## clean InP(110) surface, surface In atom (bonded to 3 P, and to 2 F of the adsorbate; 2.4 Å below the adsorbate-free surface's top heavy atom) beside reacted ClF3 (split into Cl (on In and P), 2 × F (on In) and F (on P)), 0.68 nm⁻² coverage
r2SCAN+rVV10 results
remark: other products may be lower
shortest bond length In-P: 2.54 Å
longest bond length In-P: 2.57 Å
shortest bond length In-F (to the adsorbate): 2.15 Å
longest bond length In-F (to the adsorbate): 2.20 Å